DFT results

## PdAgSn8 in C222, #21
revPBE results
remark: without LO-TO splitting
maximum zone-center phonon frequency (no LO-TO splitting): 141 cm⁻¹

## WMoO6 in Imma
PET-OMAD-S (machine-learned potential) results
remark: without LO-TO splitting
maximum zone-center phonon frequency (no LO-TO splitting): 1023 cm⁻¹

## CuCr4VS8 in F-43m, #216
SevenNet-l3i5 (machine-learned potential) results
remark: not the ground state; without LO-TO splitting
maximum zone-center phonon frequency (no LO-TO splitting): 368 cm⁻¹

## Hf4Ni7Ge6 in Im-3m, #229
MACE-MPA-0 (machine-learned potential) results
remark: without LO-TO splitting
maximum zone-center phonon frequency (no LO-TO splitting): 249 cm⁻¹